Simulation summary

formula	system	theory	remark	result
clean TiN(100) surface	O atom (in C8H10O2Ru; bonded to C, and to Ti of the surface; O-C 1.20 Å, O-surface Ti 2.22 Å) of the adsorbed product of the step Ru(dmbd)(CO)3 → Ru(dmbd)(CO)2* + CO* (dmbd = 2,3-dimethylbutadiene), at a coverage of 0.86/nm²	PBEsol ΔSCF on r²SCAN+rVV10 geometries	its lab check passed, but had no case like this; the product may have lower forms	core-level O 1s binding energy (from the Fermi level, calibrated to one measured line) 532.36 eV
gas-phase reaction Ru2Cl8 → 2 RuCl4	-	RPBE//PBE0-D3(BJ)	not checked against measurements; a ground state's spin is unsure	dissociation enthalpy at 298 K 1.9 kJ/mol
amorphous InGaZnO_x (In/Ga/Zn molar ratio 1/3/2)	O atom (bonded to 3 Ga and 1 Zn at 1.88 to 2.18 Å), quenched structure 7, no defects	r²SCAN	such values missed their lab check; a learned potential made the glass	quadrupole coupling C_Q of ¹⁷O -1.90 MHz; field-gradient asymmetry η 0.17
gaseous GaMeCl	name: chloro(methyl)gallium	ωB97M-V//ωB97X-D3(BJ)	-	change in the cation's energy on relaxing from the neutral's geometry -1.18 eV; change in the anion's energy on relaxing from the neutral's geometry -0.48 eV
gas-phase reaction Ru(Me-amd)2(CO)2 → Ru(Me-amd)(CO)2 + Me-amd	Me-amd: N,N'-dimethylacetamidinato	PBE0-D3(BJ)	not checked against measurements	bond dissociation enthalpy at 298 K 287.0 kJ/mol; reaction entropy at 298 K and 1 bar 222 J/(mol K)
vapor-phase elimination of atomic F from RhH₂F to give RhH₂	-	PBE0-D3(BJ)//ωB97X-D3(BJ)	not checked against measurements; a species has a lower, rearranged form	bond dissociation energy at 0 K 3.52 eV
amorphous Al₂O₃ bearing 7.2 fluorine atoms per square nanometer	F atom (bonded to Mo, and to Al of the surface) of intact adsorbed MoF6, at a coverage of 0.90/nm²	PBEsol ΔSCF on r²SCAN+rVV10 geometries	not checked against measurements; one small patch, and a learned potential made the glass; the surface is metastable, as it has a lower form; at best metastable, as a reacted form is lower; less sure, as electrons probably drifted into a level that the hole pulls down	core-level F 1s binding-energy shift (relative to F bonded to Mo in gaseous MoF6) 0.56 eV
dried amorphous SiO2, with strained, exposed Si and 1.4 free OH per nm²	tetrakis(dimethylamido)hafnium adsorbed on a full inhibitor layer of butanethiol (bound by BuSH → C4H9S* + H*; 0.7 per nm²), 1.45 nm² cell	rev-vdW-DF2//r²SCAN+rVV10	not checked against measurements; one patch of a glass that a learned potential made; the slab has a lower form	molecular adsorption energy (negative if bound) -1.82 eV
surface-hydroxylated m-HfO₂(1̄11) (2.3 OH_t and 2.3 OH_br per nm²)	surface Hf atom (bonded to 6 O, and to O of the adsorbate; 1.8 Å below the adsorbate-free surface's top heavy atom) beside intact adsorbed BuPO3H2, at a coverage of 0.76/nm²	PBEsol ΔSCF on r²SCAN+rVV10 geometries	its lab check passed, but had no case like this; its calibration, in a metal, may not carry over; at best metastable, as a reacted form is lower; less sure for a transition metal in a compound	core-level Hf 4f7/2 binding energy (from the vacuum level of the adsorbate-free surface, calibrated to one measured line) 21.08 eV
transition state 1 of the Si(OSiH₃)₂F-OSiH₃ + NH₂O⁻ reaction in water (Si–O scission, cluster model of SiO₂)	3 further explicit waters, etchant at 1 mol/L, associative path; at this point: Si-O forms and H transfer	ωB97M-V/SMD//B3LYP-D4	-	Si-O Wiberg bond order (bond to the leaving group) 0.73; intrinsic atomic orbital charge on the central Si 1.96 e; intrinsic atomic orbital charge on the leaving O -1.01 e; Si-O Wiberg bond order (forming bond) 0.19
Si-terminated NbSi₂(101̄2) with one Nb atom 3.3 Å below the surface replaced by Ga	-	rev-vdW-DF2	-	height of Ga above the clean surface's top atoms -3.32 Å; displacement of Ga from the lattice site 0.30 Å; distance from Ga to the nearest Si 2.52 Å; distance from Ga to the nearest Nb 2.96 Å; Bader charge of Ga 0.18 e; largest displacement of a host atom 0.22 Å
amorphous InGaZnO_x (In/Ga/Zn molar ratio 3/1/1)	O atom (bonded to 2 In and 2 Zn; 2.54 Å from the defect) at an O vacancy (charge 0; the missing O was bonded to 2 In and 1 Zn; nearest metals In at 2.0 Å, Zn at 2.1 Å, In at 2.6 Å, In at 2.7 Å and Ga at 3.4 Å)	r²SCAN	such values missed their lab check; a learned potential made the glass; it may ionize in a larger cell	quadrupole coupling C_Q of ¹⁷O -1.42 MHz; field-gradient asymmetry η 0.54
gas-phase electron-impact dissociative ionization e + Sc(SH)₃ → Sc(SH)₂⁺ + SH + 2e	-	CCSD(T)//ωB97X-D3(BJ)	not checked against measurements	thermochemical threshold energy at 0 K 10.77 eV
(Zn, Nb)-codoped w-GaN with Zn on 4.17% and Nb on 2.08% of cation sites	unstressed single-domain crystal, disorder represented by a single Ga₄₅Zn₂NbN₄₈ quasirandom cell	r²SCAN+rVV10	not checked against measurements	piezoelectric constant e33 0.82 C/m²; piezoelectric constant e31 -0.43 C/m²; piezoelectric constant e15 -0.30 C/m²; piezoelectric constant e31,f of a clamped film -0.65 C/m²
cubic In₂O₃	nearest-neighbor Va_O–C_O pair, charge +1, spin 1/2, about C1 symmetry, nucleus: O with 4 In at 2.16 to 2.21 Å, 2.93 Å from the atom with the most spin	r²SCAN on HSE06 geometries	this charge is never the stable one; in a test radical the isotropic part was over 25% off the all-electron value	isotropic ¹⁷O hyperfine coupling a -25.9 MHz; axial ¹⁷O hyperfine coupling b (A∥ = a + 2b) -7.92 MHz
lone yttrium atom on a free-standing one-layer GaS membrane with one missing S atom in the top face	adsorbed state reached from the upper face, periodic substrate layer of 63 atoms	HSE06+rVV10 on r²SCAN+rVV10 geometries	-	highest filled level relative to the vacuum (on the atom's side) -4.73 eV; lowest empty level relative to the vacuum (on the atom's side) -3.61 eV